Simulation summary

* ZnIn₁₁As₁₀Sb₂ (space group Fmm2): BEEF-vdW (remark: doubtful) max. atomic spin moment m_s 0.036 μ_B
* Ba₂MnO₄(001) surface (space group I4/mmm), 13.1 Å film: HSE03 (remark: not the ground state) max. atomic spin moment m_s 2.741 μ_B
* plutonium oxyfluoride (space group P4/nmm): PBEsol (remark: doubtful: the result may have an error that comes from the set-up or the analysis) max. atomic spin moment m_s 4.298 μ_B
* WMo₂VTe₈ (space group P3m1): LDA (remark: doubtful: the moment doesn't fit the electron count, so bands are partly filled on this k-mesh) max. atomic spin moment m_s 1.050 μ_B
* BaMgBiH (space group P3m1), neutral Bi vacancy, 32-atom cell: r2SCAN max. atomic spin moment m_s 0.023 μ_B
* CoZnSnO₄ (space group Imma): r2SCAN max. atomic spin moment m_s 2.625 μ_B
* CuMnBiSe₃ (space group P2₁/m): PBEsol (remark: not the ground state) max. atomic spin moment m_s 4.085 μ_B
* Mn₂Ta₂O₇(010) surface (space group C2/m), 8.9 Å film: r²SCAN+rVV10 (remark: not the ground state) max. atomic spin moment m_s 4.327 μ_B
* AuCoF6, Ni substituting for Co in a sheet, 1 in 4: PBEsol max. atomic spin moment m_s 2.825 μ_B
* Fe₄Pd₄Ni₅, (100) thin film, about 9 Å thick (on the ordered crystal's own axes), with Pt for the outermost Fe: HSE06 max. atomic spin moment m_s 3.590 μ_B
* Rb₂MgMnF₆ (space group Fm3̄m): vdW-DF max. atomic spin moment m_s 4.613 μ_B
* Ba₂CuAgNi₂F₁₂ (space group C2): HSE06 max. atomic spin moment m_s 1.760 μ_B